DFT results

CCSD(T)//ωB97X-D3(BJ) predicts that the MgCl + H⁻ channel of DEA to gaseous MgHCl (remark: not checked against measurements) has a thermochemical reaction threshold ΔE(0 K) of 2.23 eV.
HSE06-D3(BJ)//r²SCAN+rVV10 gives the reaction LaI* + F* + SiI4(g) → LaI2* + SiFI3(g) at a top La atom (originally bonded to 9 F) on (0001)-oriented LaF3 surface (lateral cell area of 1.33 nm²) (remark: not checked against measurements) a reaction energy of the ligand's uptake of -0.80 eV.